| compound | space group | system | method | net f spin on the atom (in its PAW sphere) [electrons] |
|---|---|---|---|---|
| HfZrO4 | Pc | vacancy of O next to a vacancy of O, polar orthorhombic phase, Hf and Zr in alternate (001) planes, charge +1, spin 1/2, on the O site with 1 Hf and 2 Zr at a mean 2.11 Å and the O site with 2 Hf and 2 Zr at a mean 2.19 Å, about C1 symmetry, nucleus: Zr with 5 O at 2.03 to 2.29 Å, 3.93 Å from the atom with the most spin | HSE06 | 0.001 |